When Fe3C (Pnma) is measured, the formation enthalpy is 25.1 kJ/mol, or 0.065 eV/atom (298 K). DFT (PBE) gives cementite (iron carbide) a heat of formation of 0.05 eV atom⁻¹.
PBE0 predicts that ThSi2-type BaGe2 (space group I41/amd) has a heat of formation of -0.51 eV atom⁻¹.
optB86b-vdW gives Sr2CaWO6 (space group P21/c) a heat of formation of -3.03 eV atom⁻¹.
As measured, ZrO2 (P21/c) has a formation enthalpy of -1094.8 kJ/mol (monoclinic, 298 K). B3LYP gives monoclinic zirconium oxide a heat of formation of -3.77 eV atom⁻¹.